DFT results

ωB97M-V//PBE0-D3(BJ) predicts that the gas-phase reaction SiF3Br → SiF3 + Br has a bond-breaking enthalpy at 298 K of 412.1 kJ/mol, a Gibbs free energy of reaction at 298 K and 1 bar of 371 kJ/mol, a Gibbs free energy of reaction at 500 K and 1 bar of 343 kJ/mol and a Gibbs free energy of reaction at 700 K and 1 bar of 315 kJ/mol. a collision-limit estimate on r²SCAN-D4//PBE0-D3(BJ) gives the gas-phase reaction BPh3 → BPh2 + Ph (remark: not checked against measurements) a log10 of the upper limit to the high-pressure-limit rate constant (s⁻¹) at 200 °C of -28.5, a log10 of the upper limit to the high-pressure-limit rate constant (s⁻¹) at 300 °C of -19.8 and a log10 of the upper limit to the high-pressure-limit rate constant (s⁻¹) at 400 °C of -13.7. DFT-HSE06 predicts that Co(B) in hexagonal boron nitride (remark: less sure for a partly filled d or f shell; the host's gap may be too narrow; this method missed its lab check) has a charge-state transition level (+/0) referenced to the VBM of 1.12 eV, a charge-state transition level (+/0) under the CBM of 4.39 eV, a charge-state transition level (0/-) referenced to the VBM of 2.62 eV and a charge-state transition level (0/-) under the CBM of 2.89 eV. rev-vdW-DF2 predicts that adsorbed CH3CHC on Al/Co-terminated CoAl(110) (remark: this method missed its lab check) has a reaction energy of formation from gaseous CH4 and gaseous H2 of 2.20 eV. r²SCAN+rVV10 predicts that the reaction 1/2 Cl2(g) → Cl(surface) on Cl-covered TiN(100) at a coverage of 16.8 Cl atoms/nm², starting from the clean surface (0.71 nm² supercell) (remark: not checked against measurements; a rebuilt layer, which a real surface needn't reach; the slab may be too thin) has a mean differential reaction energy over the range from zero to this coverage of -1.77 eV and an incremental reaction energy, averaged from 11.2 per nm² up to this coverage of -1.20 eV. LC-ωPBE-D3(BJ)/SMD//B3LYP-D4 with no outer waters predicts that the replacement of H2O in [WF6(H2O)] by F⁻ to form [WF7]⁻ in aqueous solution (remark: the same calculation in ωB97M-V/SMD missed its lab check; the method's mean absolute error on like measurements is 8.8 log units) has a log10 of the association constant at 25 °C of 24.0. B2GP-PLYP-D3(BJ)//ωB97X-D3(BJ) gives gaseous CH2F2 (name: difluoromethane) a VIE of 13.26 eV and a first adiabatic ionization energy of 12.52 eV. scalar-relativistic ωB97M-V gives the Mg–Bi pair (neutral atoms, isolated) (vs. E_cm, classical scattering on the repulsive part of V(r), lowest state found) (remark: not checked against measurements) a momentum transfer cross-section σ_mt at a collision energy of 100 eV of 4.18 Å², a momentum transfer cross-section σ_mt at a collision energy of 300 eV of 2.53 Å², a momentum transfer cross-section σ_mt at a collision energy of 1000 eV of 1.30 Å² and a momentum transfer cross-section σ_mt at a collision energy of 3000 eV of 0.645 Å². r²SCAN+rVV10 predicts that the reaction MoO2Cl2 → MoO2Cl* + Cl* at a full inhibitor layer of butanal (bound by butanal → C4H7O* + ½ H2; 4.0 per nm²), less one molecule per cell, on bare W(110) (1.48 nm² cell) (remark: not checked against measurements; an unconfirmed saddle) has a transition-state energy relative to the separated reactants of -4.22 eV and an activation energy E_a referenced to the adsorbed state of 0.03 eV. PBEsol ΔSCF on r²SCAN+rVV10 geometries gives an N atom (in C4H12N2Sn; bonded to 2 C and Sn) of reacted Sn(NMe2)4 (split into C4H12N2Sn (on Mo) and 2 × C2H6N (on Mo)) on bare Mo(110) slab (surface coverage 0.89 nm⁻²) (remark: not checked against measurements; other products may be lower; the hole is probably overscreened in this small cell; a charge-transfer final state, so the main line may lie higher) a vacuum-referenced N 1s binding-energy shift (using the adsorbate-free surface work function) relative to N bonded to 2 C and Sn in gaseous Sn(NMe2)4 of -0.73 eV. r²SCAN+rVV10 gives a Si adatom on Ru(0001) (remark: not checked against measurements) an energy of adsorption from the free atom (negative for stable adsorption) of -5.896 eV. PBEsol (partly with r²SCAN force constants) + T-matrix and Boltzmann transport predicts that F(i) in monoclinic gallium(III) oxide (-1 charge state, excluding phonon scattering by free carriers, isotropic average) (remark: the same calculation in r2SCAN missed its lab check on dopants that give free carriers; the defect's scattering is probably a little low) has a lattice thermal conductivity κ_L (300 K, 1e17 defects/cm³) of 17.0 W/m·K, a lattice component of the thermal conductivity at 300 K with 1 × 10¹⁸ defects per cm³ of 16.9 W/m·K, a κ_ph (T = 300 K, n_def = 1 × 10¹⁹ cm⁻³) of 16.7 W/m·K, a κ_ph (T = 300 K, N_def = 1 × 10²⁰ cm⁻³) of 14.7 W/m·K and a phononic thermal conductivity at 300 K with 1 × 10²¹ defects per cubic centimetre of 9.08 W/m·K. HISS predicts that a Si dangling bond (backed by two Ge and one O) with added O near the interface of HfO2/SiO2 on Si0.75Ge0.25(001) strained to Si (0.4 Å into the Si0.75Ge0.25 from interface 4, lower (001) face of Si0.75Ge0.25 against SiO2) (remark: one site in one model; one charge is only metastable; a lower structure may be missing; the same calculation in HSE06 missed its lab check) has a thermodynamic charge transition level ε(+1/0) referenced to the Si0.75Ge0.25 valence band maximum of -0.06 eV. ωB97M-V//ωB97X-D3(BJ) predicts that gaseous Al(CH2tBu)Cl2 (name: dichloro(neopentyl)aluminium) (remark: not checked against measurements) has an electron affinity (adiabatic) of 0.72 eV and a VDE (anion) of 1.81 eV. DFT-PBEsol predicts that the surface step with line direction [1-10] on the (110) plane of tantalum (space group Im-3m) (Ta atom coordinated by 13 atoms within 3.41 Å, non-reconstructed (9 9 -2) vicinal with single-height steps separating terraces of width 14.8 Å) has an outward displacement from the bulk position normal to the vicinal surface of 0.13 angstrom, an average change from bulk in the lengths of bonds to neighboring atoms of -0.2 % and an occupied d-band center relative to the Fermi level of -1.77 eV. r²SCAN-D4//PBE0-D3(BJ) predicts that the gas-phase reaction ZrCl(OiPr)3 → ZrCl(OiPr)2 + OiPr (remark: not checked against measurements) has a bond-breaking enthalpy at 298 K of 463.4 kJ/mol. DFT-r2SCAN gives an O atom (bonded to 1 In and 2 Ga; 2.90 Å from the defect) at an O vacancy holding two H (charge 0; as two H on metals; the missing O was bonded to 2 Ga and 2 Zn; nearest metals Ga at 1.8 Å, Zn at 2.1 Å, Ga at 2.7 Å, Zn at 2.7 Å and Zn at 3.6 Å) in a-InGaZnO4 (low density, 5.24 g/cc) (remark: not checked against measurements; a learned potential made the glass; includes a lasting rearrangement of the glass; with the core hole its sign may differ) an O 1s binding energy shift in the initial-state approximation, relative to the O mean in the pristine film of 0.38 eV and an O 1s binding energy shift in the initial-state approximation, relative to the same atom without the defect of -0.09 eV. scalar-relativistic CCSD(T) gives the Ge–In pair (neutral atoms, isolated) (lowest-energy state found, with respect to the isolated atoms) (remark: not checked against measurements) a potential energy of interaction with the atoms 2.4 Å apart of -1.862 eV. r²SCAN+rVV10 predicts that the reaction [C5H8O2]H* + RuO4 → [C5H8O2]ORuO2(OH)* at a full inhibitor layer of pivalic acid (bound by tBuCOOH + NH2* → C5H9O2* + NH3; 3.4 per nm²), less one molecule per cell, on NH2/NH-terminated amorphous Si3N4 (4.3 NH2/nm², 4.3 NH/nm²) (surface cell area 1.16 nm²) (remark: not checked against measurements; an unconfirmed saddle; its edge-sharing tetrahedra may be unusually reactive; one patch of a glass that a learned potential made; the slab has a lower form) has a transition-state energy relative to the separated reactants of 0.54 eV and an activation energy E_a referenced to the adsorbed state of 1.29 eV. rev-vdW-DF2//r²SCAN+rVV10 predicts that the etch step (*Si)2(*SiH)Ge(OH) + H2O(g) + H2O(g) → (*Si)(*SiH)Ge(OH)2 + *SiH + H2O(g) (H2O breaking the Ge-Si back bond, with a second H2O as the proton's relay) on hydrogen-passivated Si0.5Ge0.5(100)-2×1 surface with a single H bonded to every dimer atom (Ge site, starting coordination 1 O (1.81 Å) + 3 Si (2.40, 2.41, 2.46 Å), rupture of the 2.41 Å bond, lateral cell area 1.22 nm²) (remark: not checked against measurements; one random arrangement of the alloy) has a total binding energy of the two coadsorbed reactants relative to the free molecules and surface (negative if bound) of -0.90 eV, an energy of the separated products relative to the separated reactants of 0.32 eV, a final-state energy relative to the separated reactants (products still adsorbed) of -0.13 eV and an E_des of the gaseous product of 0.45 eV. RPBE//r²SCAN+rVV10 predicts that the reaction C6H4N3* + H2 → benzotriazole + H* at a full inhibitor layer of benzotriazole (bound by benzotriazole → C6H4N3* + ½ H2; 4.7 per nm²) on Cu(111) (clean surface) (surface cell area 1.48 nm²) (remark: r2SCAN+rVV10 missed its lab check on layers' densities and losses) has a transition-state energy relative to the separated reactants of 0.67 eV, a largest local barrier along the path, from an on-path minimum of 0.13 eV and an energy of the adsorbed products relative to the separated reactants of -0.37 eV. RPBE//r²SCAN+rVV10 gives the reaction O-H* + Ru(EtCp)(dmpd) → O-Ru(EtCp)* + Hdmpd (first ligand exchange; dmpd = 2,4-dimethylpentadienyl) on hydroxylated alpha-Al2O3 (0001) surface with 15.3 bridging OH groups per square nanometre (1.37 nm² supercell) (remark: r2SCAN+rVV10 missed its lab check on barriers; a higher saddle may lie on the way; a lower path may exist; includes a rearrangement after desorption; the saddle covers only part of the step) an overall reaction barrier, maximum energy rise from any state to a subsequent state, including product desorption of 3.75 eV. rev-vdW-DF2 gives Si in place of one Ti atom 1.1 Å below the Si/Ti-terminated Ti5Si3(0001) surface a Si height above the topmost atoms of the clean surface of -0.95 angstrom, an off-center displacement of Si of 0.18 angstrom, a distance of the silicon atom from the nearest neighboring silicon atom of 2.48 angstrom, a closest silicon–titanium contact distance of 2.77 angstrom, a Bader charge on Si of -0.21 e and a maximum displacement of the host atoms of 0.13 angstrom. DFT-PBEsol predicts that interstitial Ti diffusion in 4H-silicon carbide (path: the lowest for long-range travel within one plane, charge +2) (remark: the supercell may bias an open shell's anisotropy; not checked against measurements) has a strain derivative of the migration barrier for biaxial strain in the (001) plane (tensile positive) of 115 meV/%, a smallest signed change in migration barrier per unit tensile strain over all orientations, uniaxial stress along [100] of 9 meV/% and a maximum strain derivative of the migration barrier over orientations, uniaxial stress along [100] (tensile strain positive) of 93 meV/%.